Computed values

Crystal, Functional, Remark, Static k value
amorphous 41.8Ta2O5·42.6MgO·15.6HfO2, r²SCAN, a learned potential made the glass, 17.245
amorphous 67ZrO2·23.1TiO2·9.9Y2O3, r²SCAN, a learned potential made the glass, 23.117
amorphous 33WO3·67TeO2, r²SCAN, a learned potential made the glass, 23.224
amorphous 70ZnO·30ZrO2, r²SCAN, a learned potential made the glass, 18.769
amorphous 90TiO2·10ZnO, r²SCAN, a learned potential made the glass, 30.076
amorphous As49Se51, r²SCAN, a learned potential made the glass, 11.989
amorphous 60.2In2O3·30.5ZnO·9.3Ga2O3, r²SCAN, a learned potential made the glass, 15.335
amorphous 70.9Ta2O5·29.1BaO, r²SCAN, a learned potential made the glass, 17.759
amorphous Ge26Se39S35, r²SCAN, a learned potential made the glass, 6.521